| Crystal | Symmetry | Case | Theory | Remark | Result |
|---|---|---|---|---|---|
| yttrium aluminum garnet (Y3Al5O12) | - | Ti_i defect | HSE06 | a lower state may be missing; a charge may not be stable; the carriers may be the host's own; a further charge may be stable; this method missed its lab check | lowest stable charge state -2 e |
| InNbS2 | P-6m2, #187 | r2SCAN structure | r2SCAN + SOC + Boltzmann transport with a constant relaxation time | the same calculation in r2SCAN missed its lab check on Hall coefficients for a constant mean free path | ordinary low-field Hall coefficient R_H for B ∥ a at 295 K (negative for electrons) 1.98 ×10⁻¹⁰ m³/C; low-field ordinary R_H (295 K, H ∥ c) 1.27 ×10⁻¹⁰ m³/C; 295 K ordinary Hall coeff. (low field, avg. over directions, − for electrons, + for holes) 1.75 ×10⁻¹⁰ m³/C |
| corundum (Al2O3) | - | Y_Al defect, in its lowest form at each charge | r2SCAN | not checked against measurements | algebraically smallest eigenvalue of P_ij, the elastic dipole tensor, in the 0 charge state (positive if the crystal expands) 13.7 eV; intermediate eigenvalue of the elastic dipole tensor in charge state 0 (positive for lattice expansion) 25.0 eV; P_1 in the 0 charge state (elastic dipole principal values ordered P_1 ≥ P_2 ≥ P_3, positive for dilatation of the crystal) 25.0 eV |
| gas-phase dissociative ionization e⁻ + OSiMe3 → SiMe3 + O⁺ + 2 e⁻ | - | parent molecule: trimethylsiloxyl radical | ωB97M-V//ωB97X-D3(BJ) | not checked against measurements; unsure, as CCSD(T) disagrees | 0 K thermochemical threshold energy 18.85 eV |
| monoclinic ZrO2 | - | Ca_Zr defect, net spin 0 μB at charge 0 and 1 μB at charge -1 | HISS + one-dimensional multiphonon theory with HSE06 coupling | one charge is never the lowest (negative U); the carrier changes its orbital on the way; one vibration describes it poorly; from an extrapolated curve; such values missed their lab check badly, and real capture can be far faster | electron-capture cross section of the 0 charge state at 300 K, direct multiphonon process 3.8e-16 cm² |
| β-Si3N4(0001) with 6.0 NH2/nm² and 6.0 NH/nm² | - | band of the rock of NH2 bonded to Si (the higher in wavenumber of 2 such; 4 modes per cell) at the reacting site after the step N-H* + MoF6 → N-MoF5* + HF, 1.5 nm² cell | r2SCAN+rVV10 | such values missed their lab check in r2SCAN+rVV10; the product may have lower forms | intensity-weighted harmonic frequency ΣI_iω_i/ΣI_i 885 cm-1; harmonic wavenumber after deuteration (H → D) 707 cm-1 |
| amorphous In-Ga-Zn-O (In:Ga:Zn = 2:2:1) | - | O atom (bonded to 2 In and 1 Ga; 2.97 Å from the defect) at interstitial H (charge -1; as H on metal; nearest metals In at 1.7 Å, Ga at 2.5 Å, Ga at 2.6 Å, Ga at 3.3 Å and Ga at 3.3 Å) | r2SCAN | such values missed their lab check; a learned potential made the glass; the structure isn't a minimum in HSE06; usually not the lowest form at this charge | ¹⁷O quadrupolar coupling constant C_Q 4.88 MHz; asymmetry η_Q of the quadrupole coupling tensor 0.43 |
| amorphous Si:H at 10 at.% H concentration (cell composition H12Si108) | - | reaction Si-Si + NH3 → Si-NH2 + H-Si of one molecule with one Si-Si bond, at one 2.36 Å bond picked as typical, with the attacked Si bonded to 4 Si, and the leaving Si to 4 Si at angles of 88°, 102° and 111° to the bond | transition-state theory on r2SCAN+rVV10 | not checked against measurements; a learned potential made the glass; other bonds change too; some cells of the glass have a lower form; may be several orders of magnitude too high; a higher saddle may lie on the way; no tunnelling or back reaction | decadic logarithm of the rate in s⁻¹, normalised per bond, with the dissolved molecules in equilibrium with 1 bar of gas at 25 °C -49.1 |
| oxidation of the Ge–Ge bond in the Ge model cluster GeH(GeH3)F-GeH3 by aqueous H2O2 | - | 3 further explicit waters, etchant at 1 mol/L, an alternative to the lowest path found, one-step oxidation | PBE0-D3(BJ)/SMD//B3LYP-D4 | this method missed its lab check; ωB97M-V's barriers for Ge and SiGe are far above those from measured etch rates | Gibbs energy of activation at 25 °C taken as the largest increase from the reactants or any preceding minimum 126.6 kJ mol⁻¹ |
| amorphous In-Ga-Zn oxide (In:Ga:Zn = 3:1:1) | - | O atom (bonded to 3 In at 2.06 to 2.15 Å) (the lower in coupling of 2 such), defect-free, quenched sample 1 | LAK on r2SCAN geometries | such values missed their lab check; a learned potential made the glass | ¹⁷O quadrupolar coupling constant C_Q -2.84 MHz |
| N dopant at the O site of amorphous In-Ga-O with cation ratio In:Ga = 1:2 | - | at an O site originally bonded to Ga at 1.90 Å, Ga at 1.90 Å, Ga at 1.97 Å, In at 2.54 Å | HSE06 (relaxed in HSE06) | a learned potential made the glass; not checked against measurements, and a related check on crystals missed; one site in one model | energy change on filling the oxygen vacancy from ½N2 (charge 0 before and -1 after, Fermi level at the conduction band edge, negative if favourable) -1.70 eV; energy change on filling the oxygen vacancy from ½N2 (charge +2 before and -1 after, Fermi level at the conduction band edge, negative if favourable) -1.77 eV |
| the reaction SiBr3I* → SiBr2I* + Br* on Si-terminated C49-TiSi2(021) (axes a < c < b) | - | - | optB88-vdW//rev-vdW-DF2 | not checked against measurements; the surface itself rearranges; a bond is so stretched that an adsorbate may be little more than its pieces | Δ_rE for separately adsorbed species -1.42 eV |
| GaN:Sc (33.3 cat%), layered hexagonal structure with the layers fixed flat | - | clamped to the wurtzite phase's (0001) plane at -1% biaxial strain, one quasi-random Ga32Sc16N48 cell | LDA | not checked against measurements | a-axis length 3.237 angstrom; c-axis lattice parameter 4.844 angstrom |
| SiCl2 on an amorphous HfO2 film surface with [OH] = 6.7 nm⁻² | - | coverage 0.84 per nm², intact | r2SCAN+rVV10 | not checked against measurements; one small patch, and a learned potential made the glass; a bond of the surface opens | adsorption energy, defined as E(adsorbate/surface) − E(surface) − E(free adsorbate) -2.08 eV |
| reactant adduct in the vapor-phase ligand-exchange step AlH(CH3)2 + Al(C2H5)3 → Al(C2H5)(CH3)2 + AlH(C2H5)2 | - | singlet | PW6B95-D3(BJ)//ωB97X-D3(BJ) | not checked against measurements | ΔH(298 K) relative to separated reactants -96.4 kJ mol⁻¹ |
| C2H2 adsorbed on Cl-terminated Si(100)-(2×1) with one Cl per dimer atom | - | coverage 0.85 per nm², reacted: C2H2Cl (with Cl from the surface, on Si) | r2SCAN+rVV10 | not checked against measurements; other products may be lower | ΔE_ads, reactive, from the gas phase (exothermic < 0) -0.92 eV |